First-principles data

1T-GeS2 (P-3m1), (0001) surface by r2SCAN+rVV10 -> valence band maximum below the vacuum level 6.70 eV
(110)-oriented cubic silver(I) phosphate surface by r2SCAN -> valence band maximum below the vacuum level 5.30 eV
Cu2MgSnS4 (I-42m), (001) surface by r2SCAN+rVV10 -> valence band maximum below the vacuum level 5.16 eV
(111)-oriented HgCs₂Te surface (Fm3̄m) by r2SCAN+rVV10 -> valence band maximum below the vacuum level 3.41 eV
(121)-oriented RhYO₃ surface (Pnma) by r2SCAN -> valence band maximum below the vacuum level 5.10 eV
(001)-oriented stannite CdCu₂SiTe₄ surface (I4̄2m) by r2SCAN -> valence band maximum below the vacuum level 4.79 eV
kyawthuite (bismuth antimonate) (C2/c), (100) facet by r2SCAN -> valence band maximum below the vacuum level 5.62 eV
(001)-oriented orthorhombic distrontium silicide surface by r2SCAN -> valence band maximum below the vacuum level 2.47 eV
manganese phosphorus trisulfide (MnPS₃) (C2/m), (001) facet by r2SCAN+rVV10 -> valence band maximum below the vacuum level 6.15 eV
(0001)-oriented Ho₂TeS₂ surface (P3̄m1) by r2SCAN (remark: 4f levels left out) -> valence band maximum below the vacuum level 6.18 eV
(0001)-oriented Ca₂PI surface (R3̄m) by r2SCAN -> valence band maximum below the vacuum level 5.17 eV
Sr2SiSe4 (Ama2), (110) surface by r2SCAN+rVV10 -> valence band maximum below the vacuum level 5.94 eV